Simulation summary

With r2SCAN+rVV10, we obtain for SiMe3(NMe2) adsorbed on GaN(10-10), with one NH2 on each top Ga and one H on each top N (coverage 1.01 per nm², intact) a deformation energy of the surface of 0.02 eV, a deformation energy of the adsorbate of 0.01 eV, an interaction energy of the deformed adsorbate and surface of -0.64 eV and a nonlocal dispersion term of the adsorption energy of -0.40 eV. Calculations on a (0001)-cut slab of B4 (wurtzite, P63mc) AlN with 7 cationic layers and vacuum on both sides (2×2 cell, with 3 × (OH⁻ added on the positive face and H⁺ added on the negative face), doped with 1 In for Al per 33 Å² cell, dopants in the outermost cation layer at the polarization's positive face) with PBEsol on r2SCAN+rVV10 geometries (remark: the same calculation in r2SCAN+rVV10 missed its lab check) yield a segregation energy from the film's middle (negative if favorable) of -1.037 eV per In. Calculations on a Cl atom (bonded to Ti of the surface) of reacted SiHCl3 (split into Cl2HSi (on O and Ti) and Cl (on Ti)) on TiO2(101) (anatase, clean surface) (coverage 0.86 per nm²) with PBEsol ΔSCF on r2SCAN+rVV10 geometries (remark: not checked against measurements; other products may be lower) yield a core-level Cl 2p3/2 binding-energy shift (relative to Cl bonded to Si in gaseous SiHCl3) of -3.34 eV. Calculations on a Zn atom (neighbours O at 1.93, 1.93 and 1.99 Å; H at 1.70 Å; nearest metal Ga at 2.95 Å; 1.7 Å from the defect) at interstitial H (charge -1; as H on metal; nearest metals Zn at 1.7 Å, Ga at 1.7 Å, Ga at 2.7 Å, Zn at 2.8 Å and Zn at 3.1 Å) in amorphous Ga-Zn oxide (Ga:Zn = 1:2) with HSE06 ΔSCF on r2SCAN geometries (remark: not checked against measurements; a learned potential made the glass; usually not the lowest form at this charge; without the cell's charged background, about 0.2 eV higher per unit of positive charge) yield a core-level Zn 2p binding-energy shift (relative to its element's mean in the defect-free film) of 0.15 eV. Calculations on the In_Si-Cr_i complex in diamond cubic Si in Fd-3m, cubic (charge 0, spin 5/2, about C3v symmetry, nucleus: Cr with 9 Si at 2.50 to 2.81 Å and 1 In at 2.64 Å, part of the defect and with the most spin) with DD-PBE0 on HSE06 geometries (remark: transition-metal guests' couplings missed their lab check; the orbital term is left out, and may be large) yield an isotropic ⁵³Cr hyperfine coupling a of 14.8 MHz and an axial ⁵³Cr hyperfine coupling b (A∥ = a + 2b) of -0.15 MHz. Calculations on the reaction B-C + HBr → B-Br + H-C of one molecule with one B-C bond in amorphous Si28B24N54C8H10 cell representing SiBCN with 8 at.% H (at one 1.61 Å bond picked for a low transition state and for a low product, with the attacked B bonded to 2 N and 1 C, and the leaving C to 4 B at angles of 109°, 111° and 118° to the bond) with PBE0-D3(BJ) on r2SCAN+rVV10 geometries (remark: barely checked against measurements; the glass is a bond-switching model; this glass's gap and easiest reactions may be those of defects; probably about 0.2 eV too low, to judge by coupled cluster on molecules) yield a transition-state energy (relative to the free gas and the empty glass) of 1.26 eV and an activation barrier (from the molecule's lowest state beside the bond) of 2.03 eV. Calculations on an O atom (bonded to 4 Zn at 1.86 to 2.06 Å) in amorphous In-Zn oxide (In:Zn = 1:5) (defect-free, quenched sample 5) with r²SCAN (remark: such values missed their lab check; a learned potential made the glass; the sign means little, as η is near 1) yield a quadrupole coupling C_Q of ¹⁷O of -1.80 MHz and a field-gradient asymmetry η of 0.99. With HSE, we obtain for an O vacancy near the interface of SiO2 on Si0.25Ge0.75(001) at its own lattice constant (4.0 Å into the amorphous SiO2 from interface 1, at a site bonded to 2 Si) (remark: one site in one model) a net spin moment (charge state +2) of 0.00 μB and a shortest distance across the vacancy, Si-Si (charge state +2) of 4.88 Å. Calculations on Ta replacing Al at the coincidence interface between NiAl(110) and Ru(0001) (one solute atom per 0.93 nm², matched at 8:15 surface cells, rotated by 30°, Ru strained by -0.2% and -2.2%) with r²SCAN (remark: not checked against measurements; an idealized interface, with no sites tried inside the Ru) yield a segregation energy from a substitutional site in bulk NiAl (negative if bound) (most stable site) of -0.55 eV. With PBEsol ΔSCF on r2SCAN+rVV10 geometries, we obtain for a Cl atom (in Cl2Ti; bonded to Ti, and to Co of the surface; one of 2 alike) of the adsorbed product of the step TiCl3* → TiCl2* + Cl* (earlier: TiCl4 dissociates at its bond to Cl) on bare Co(0001) (coverage 1.19 per nm²) (remark: its lab check passed, but had no case like this; the product may have lower forms) a core-level Cl 2p3/2 binding energy (from the Fermi level, calibrated to one measured line) of 198.54 eV. Calculations on the Si-O hydrolysis step in acidic wet etching of SiGe (modeled by the Si(GeH3)3-OH cluster) with aqueous H3O⁺ (3 further explicit waters, etchant at 1 mol/L, associative path) with LC-ωPBE-D3(BJ)/SMD//B3LYP-D4 (remark: this method missed its lab check; in ωB97M-V/SMD it lies below a neighboring minimum, so is no barrier from that side; probably too high, as the hydronium must stay beside the bond) yield a Gibbs energy of the first transition state relative to the separated reactants (Si-O forms and H transfer, 25 °C) of 58.2 kJ/mol and a Gibbs energy of the second transition state relative to the separated reactants (Si-O breaks and H transfer, 25 °C) of 59.3 kJ/mol. Calculations on the oxidation of the Ge–Si bond in Ge(SiH3)3-SiH3 (a cluster model of SiGe) by aqueous H2O2 in the presence of HF (3 further explicit waters, etchant at 1 mol/L, its parts already together, multistep oxidation) with PBE0-D3(BJ)/SMD//B3LYP-D4 (remark: this method missed its lab check) yield a Gibbs energy of the reactant complex relative to the separated reactants (25 °C) of 26.5 kJ/mol, a Gibbs energy of the intermediate relative to the separated reactants (with the bond whole, 25 °C) of 101.3 kJ/mol, a Gibbs energy of the second transition state relative to the separated reactants (Ge-O forms, Ge-Si breaks, O-O breaks and 2 H transfers, 25 °C) of 105.9 kJ/mol and a Gibbs energy of the product complex relative to the separated reactants (25 °C) of -371.2 kJ/mol. With rev-vdW-DF2//r2SCAN+rVV10, we obtain for the etch reaction ZnCl2(s) + 2 HI(g) → ZnI2(g) + 2 HCl(g) of bulk crystalline ZnCl2 in Pna21 (remark: only r2SCAN+rVV10 has a lab check's verdict) an overall reaction energy per atom removed of 0.81 eV. Calculations on SiCl4(ads) → SiCl3(ads) + Cl(ads) on TaSi2(10-12) (Si termination, I precoverage 6.5 nm⁻²) (1.53 nm² cell) with r2SCAN+rVV10//rev-vdW-DF2 (remark: the same calculation in rev-vdW-DF2 missed its lab check on clean surfaces' barriers; the surface itself rearranges; an adsorbed state may be short-lived; the barrier may be too high, as the path starts above the reactants' lowest state; the layer rearranges into a higher form than its reference, and a lower one may exist; the search may have missed a lower arrangement of the layer; DFT didn't follow the whole path) yield an activation barrier from the adsorbed reactant of 3.28 eV. Calculations on the Si_Hf-Zr_Hf complex in ferroelectric orthorhombic HfO2 (charge +1, spin 1/2, about C1 symmetry, nucleus: O with 1 Si at 1.78 Å, 1 Hf at 2.48 Å and 1 Zr at 2.71 Å, with the most spin) with HSE (remark: the electron may be partly the host's own) yield an isotropic ¹⁷O hyperfine coupling a of -51.4 MHz, an axial ¹⁷O hyperfine coupling b (A∥ = a + 2b) of -112 MHz, a quadrupole coupling eQVzz/h of ¹⁷O of -10.8 MHz, a field-gradient asymmetry η of 0.79, a net spin on the atom (in its Voronoi cell) of 0.714 electrons and a net s spin on the atom (in its PAW sphere) of 0.012 electrons. Calculations on the C_O-Ga_Hf complex in HfZrO4 in Pc, monoclinic (polar orthorhombic phase, Hf and Zr in alternate (001) planes, charge 0, spin 1/2, on the O site with 2 Hf and 1 Zr at a mean 2.11 Å, about C1 symmetry, nucleus: Zr with 7 O at 2.03 to 2.83 Å and 1 C at 2.31 Å, 2.31 Å from the atom with the most spin) with r2SCAN on HSE06 geometries (remark: this charge is never the stable one; the isotropic part lacks core polarization; in a test radical the isotropic part was over 25% off the all-electron value) yield an axial ⁹¹Zr hyperfine coupling b (A∥ = a + 2b) of -0.57 MHz. Calculations on Ti_Ga in β-Ga2O3 in C2/m, monoclinic (charge 0, spin 1/2, on the Ga site with 6 O at a mean 2.00 Å, about Cs symmetry) with r2SCAN on HSE06 geometries yield a net spin on all the Ga atoms of 0.04 electrons, a net spin on all the O atoms of 0.09 electrons and a net spin on all the Ti atoms of 0.87 electrons. Calculations on an O atom (neighbours Ga at 1.83 Å (which has 4 O), Ga at 1.91 Å (4 O), Zn at 2.00 Å (5 O); 2.59 Å from the defect) at an O vacancy (charge 0; the missing O was bonded to 3 Ga; nearest metals Ga at 1.5 Å, Ga at 1.8 Å, Ga at 2.4 Å, Zn at 3.2 Å and Ga at 3.5 Å) in amorphous gallium zinc oxide with an atomic Ga:Zn ratio of 5:1 with r²SCAN (remark: such values missed their lab check; a learned potential made the glass) yield a quadrupole coupling C_Q of ¹⁷O of 6.00 MHz and a field-gradient asymmetry η of 0.64. Calculations on the reaction cyclo[CCHCH2CH2CHCHCH2CH]* + O* → cyclo[CCH2CH2CHCCHCH2CH]* + OH* on Pt(111) with r2SCAN+rVV10//rev-vdW-DF2 (remark: the same calculation in rev-vdW-DF2 missed its lab check) yield an activation barrier from the separately adsorbed reactants of 1.43 eV. With HSE, we obtain for interstitial H near the interface of HfO2 on Si(001) (0.7 Å into the amorphous HfO2 from interface 1, the upper (001) face of Si against HfO2, bonded to 1 O at charge +1, bonded to 1 Hf + 1 Si at charge -1) (remark: one site in one model; its rebonding leaves an atom further out short of a bond; this method missed its lab check) an isotropic Si-29 hyperfine coupling of the atom with the most spin (charge state 0) of -258.1 MHz. Calculations on the band of the Si-O stretch of OH bonded to Si (the higher in wavenumber of 2 such; 2 modes per cell) at the reacting site before the step O-H* + O-Hf(C5H5)(NMe2)2* → (O)2Hf(C5H5)(NMe2)* + HNMe2 (earlier: HfCp(NMe2)3 binds at O-H and loses NMe2 as HNMe2) on a-SiO2 (4.1 OH/nm²) (1.5 nm² cell) with GGA-PBEsol (remark: not checked against measurements; one small patch, and a learned potential made the glass; rough, from few k-points) yield an infrared intensity (per cell, summed over both in-plane directions) of 180 km/mol. Calculations on a C atom (bonded to 1 H at 1.11 Å and 3 Si at 1.94 to 1.98 Å; bonded to the added H; 3.8 Å into the 4H-SiC from the interface) at interstitial H (charge +1; 4.8 Å into the 4H-SiC from the interface) in a stack of nitrided SiO2 on 4H-SiC(11-20) with r2SCAN ΔSCF on HSE06 geometries (remark: atoms' shifts narrowly missed their lab check; one small model of the interface) yield a core-level C 1s binding-energy shift (relative to the same atom without the defect) of 1.68 eV. With rev-vdW-DF2, we obtain for Al(CH3)2Cl2* dissociating to Al(CH3)2Cl* + Cl* on Al/Cu-terminated θ-CuAl2(101) a Al-Cl distance in the transition state (breaking bond) of 2.45 Å, a magnitude of the transition state's imaginary frequency (rigid slab) of 70 cm-1, a net Bader charge on the adsorbate in the transition state of -0.95 e and a zero-point correction to the forward barrier of -0.01 eV. With r2SCAN+rVV10, we obtain for monolayer Al2Se2Te in the α-In2Se3 structure with atomic sequence Se–Al–Se–Al–Te from bottom to top (the polar form is the one with its fourfold metal below, in a form with sixfold metals and the middle anion centred (AbCaB), on the polar form's lattice) (remark: not checked against measurements) an energy relative to the polar form of 477.83 meV per 5-atom cell. Calculations on the O_P-Si_In complex in zincblende InP (charge +1, spin 1/2, about Cs symmetry, nucleus: In with 4 P at 2.55 to 2.58 Å, 4.17 Å from the atom with the most spin, mean of 2 alike) with DD-PBE0 on HSE06 geometries (remark: this charge is never the stable one; the isotropic part lacks core polarization) yield an isotropic ¹¹⁵In hyperfine coupling a of 53.2 MHz and an axial ¹¹⁵In hyperfine coupling b (A∥ = a + 2b) of 3.48 MHz. With r2SCAN-D4/SMD//B3LYP-D4, we obtain for the wet-etch step cleaving the Si-H bond of SiH(GeH3)2-H (SiGe cluster model) with OH⁻ and N(CH3)4⁺ in water (3 further explicit waters, etchant at 1 mol/L, its parts already together, associative path) (remark: this method missed its lab check; no saddle was found, so a constrained structure stands in for it) a Gibbs energy of the second transition state relative to the separated reactants (Si-H breaks, 25 °C) of 65.3 kJ/mol. With r2SCAN on HSE06 geometries, we obtain for the Y_Al-N_i complex in wurtzite AlN in P6_3mc, hexagonal (charge +2, spin 1/2, about C1 symmetry) a net spin on all the Al atoms of 0.07 electrons, a net spin on all the N atoms of 0.92 electrons and a net spin on all the Y atoms of 0.01 electrons. With GGA-PBEsol, we obtain for the N_S-W_Mo complex in 2H-MoS2 (2H polytype, at the measured lattice, charge 0, Cs symmetry, local vibrational mode: the 2nd highest of 3) a harmonic wavenumber of 569 cm-1. With r2SCAN ΔSCF on r2SCAN+rVV10 geometries, we obtain for a Si atom (bonded to 2 C and 2 N, and to O of the surface) of intact adsorbed SiMe2(NMe2)2 on pristine hexagonal La2O3(0001) (coverage 0.83 per nm²) (remark: not checked against measurements; a little less sure, as it converged slowly) a core-level Si 2p3/2 binding-energy shift (relative to Si bonded to 2 N and 2 C in gaseous SiMe2(NMe2)2) of -0.92 eV and a final-state (screening) part of the Si 2p3/2 shift (relative to Si bonded to 2 N and 2 C in gaseous SiMe2(NMe2)2) of -1.26 eV. With r2SCAN+rVV10, we obtain for polar o-Hf0.75Zr0.25O2 with 12.5% of the cations replaced by Gd and 3.12% of the O sites left vacant as compensation (stress-free, one quasi-random Hf21Zr7Gd4O62 cell, lowest unconstrained path found for polarization reversal in 32 formula units) (remark: not checked against measurements; its saddle is one of uniform reversal) a switching barrier of 37.3 meV per formula unit. With HSE06 on r2SCAN geometries, we obtain for an O atom (bonded to 4 In at 2.12 to 2.24 Å) in amorphous In-Ga oxide (In:Ga = 3:1) (defect-free, quenched sample 6) (remark: such values missed their lab check; a learned potential made the glass; the sign means little, as η is near 1) a quadrupole coupling C_Q of ¹⁷O of -1.51 MHz. With B3LYP-D4/C-PCM, we obtain for the third transition state in the aqueous cleavage of the Ge-Ge bond of Ge(GeH3)(OH)2-GeH3 (a cluster model of germanium) by HF2⁻ (6 further explicit waters, etchant at 1 mol/L, associative path; at this point: H transfer) a Ge-Ge distance (bond to the leaving group) of 4.912 Å and a magnitude of the imaginary frequency of 912 cm-1.